A neutral C vacancy in Si3CGe2 (Cm) (36-atom cell) was studied in GFN1-xTB (tight binding), where its density of states within about 0.4 eV of the Fermi energy equals 0.199 states/eV per atom. Within PBEsol+U, monoclinic ordered CuInSe₀.₅S₁.₅ (#5) (remark: doubtful: it includes the strain energy of another functional's geometry) is found to have an energy relative to the composition-weighted average of CuInSe₂ and CuInS₂ in their I4̄2d forms of 2.699 meV/atom.